With B2GP-PLYP-D3(BJ)//ωB97X-D3(BJ), we obtain for the gas-phase dissociative electron attachment e⁻ + Y(NH2)(OiPr)2 → Y(OiPr)2⁻ + NH2 (remark: not checked against measurements) a 0 K thermochemical threshold energy of 3.20 eV.